Computed values

| Formula | Space group | System | Method | Remark | Result |
|---|---|---|---|---|---|
| Ti2GaC MAX phase | P63/mmc | F substituting for C, 1 in 8 | vdW-DF3-opt2 | doubtful: it includes the strain energy of another functional's geometry | ΔE_sub -1.25 eV |
| IrO2 | - | (100) film, about 9 Å thick, with S for the outermost O | optB86b-vdW | - | electronic density of states near the Fermi level (within about 0.2 eV) 0.508 states/eV per atom |
| Pt5Au4 | I4/mmm | - | DFT-PBEsol | - | electronic density of states near the Fermi level (within about 0.4 eV) 0.999 states/eV per atom |
| Ge2STe(010) slab | P21/m | 8.0 Å slab | HISS | - | EA 4.08 eV |